Simulation summary

hybrid DFT (HSE06) run on LaOsH6 (R-3m), on the lattice of ThOsH6 finished: calculated electronic band gap = 0.0 eV
DFT (r2SCAN) run on MoPt3Al2 (P4/mmm) finished: electronic density of states near the Fermi level (within about 0.2 eV) = 0.465 states/eV per atom